[DFT-r2SCAN] B4Cu4Se7Te(20-1) [P1] (remark: may be polar): surface energy = 0.4 J/m²
[DFT-r2SCAN] LiAl2PS2 [I-4m2], temperature: 300: lattice thermal conductivity along c at 300 K by the Boltzmann equation in r2SCAN = 15.65 W/(m K)
[full matrix elements in PBEsol, on HSE06's bands] ruthenium(II) bromide [P-3m1], carriers: holes: hole mobility from full matrix elements = 32 cm²/(V s)
[DFT-r2SCAN] Sb2SiO5 [Cmc21], (100) surface: ionization potential = 7.4 eV
[DFT-HSE06] BaCu2GeTe4 [Ama2]: calculated least direct gap = 0.47 eV
[DFT-r2SCAN] Hg2TeF5 [C2], wavelength: 633, thickness: 10: least plasma energy over polarisations = 0.02 eV, ratio of the second-greatest to the greatest of the three principal plasma energies = 0.99, width of the clear window above the lowest plasmon = 1.53 eV, reflectance at 633 nm = 38 %, plasmonic quality −ε1/ε2 at 633 nm = 0.00, lightness L* = 40
[G0W0 from r2SCAN, before the exciton] CaTi2SnO6 [R3]: calculated band gap by G0W0, before the exciton = 2.98 eV
[r2SCAN+rVV10] O4TiW(010) [Cmcm]: work function = 5.2 eV
[DFT-r2SCAN] platinum digermanide [Fm-3m]: shear modulus = 12 GPa, Young's modulus = 34 GPa
[DFT-r2SCAN] Cu2Li5Si2(10-10) [P-3m1]: work function = 2.9 eV
[DFT-HSE06] Na4P2Zn [R-3m]: calculated band gap = 1.6 eV
[Boltzmann equation in the hybrid HSE06] Ba2FeO6Sb [Fm-3m], temperature: 300: mean width of the phonons, as a share of their frequency, at 300 K by the Boltzmann equation in HSE06 = 2.11 %, share of the lattice thermal conductivity that is tunnelling between modes at 300 K by the Boltzmann equation in HSE06 = 6.25 %